PBEsol run on α-cristobalite SiO2(101) with 4.9 Si-CH3 per nm², band of the umbrella of CH3 bonded to Si (mixed with the Si-C stretch of CH3 bonded to Si; 8 modes per cell), 1.6 nm² surface cell (remark: not checked against measurements; rough, from few k-points) finished: infrared intensity (per cell, summed over both in-plane directions) = 48 km/mol
rev-vdW-DF2 run on hydroxylated m-HfO2(-111) with 2.3 terminal and 2.3 bridging OH groups per nm², band of the antisymmetric C-H stretch of CH3 bonded to Si (6 modes per cell) at the reacting site after the step O-H* + SiMe3(NMe2) → O-SiMe3* + HNMe2, 1.3 nm² surface cell (remark: not checked against measurements; the product may have lower forms) finished: infrared intensity (per cell, field normal to the surface) = 17 km/mol
PBEsol run on otherwise clean Si(001)-(2×1) surface, band of the Si-Si stretch of SiH2 bonded to two Si (mixed with the motion of the slab's own bonds; the higher in wavenumber of 2 such; one mode per cell) at the reacting site before the step SiH2* → Si* + H2(g) (bridging the two atoms of one dimer (Si and Si)), 2.4 nm² surface cell (remark: not checked against measurements) finished: infrared intensity (per cell, field normal to the surface) = 0.1 km/mol
rev-vdW-DF2 run on β-Si3N4(0001) with 6.0 NH2/nm² and 6.0 NH/nm², band of the bend of CH bonded to two C and Hf (the 2nd highest in wavenumber of 5 such; 3 modes per cell) at the reacting site after the step N-H* + Hf(MeCp)2Me(OMe) → N-Hf(MeCp)2(OMe)* + CH4, 1.5 nm² surface cell (remark: not checked against measurements; the product may have lower forms) finished: infrared intensity (per cell, field normal to the surface) = 1.0 km/mol